Crystal  Symmetry  Method  DOS within ~0.4 eV of E_F [states/eV per atom]
indium metal (In)  #64  DFT-PBE  0.294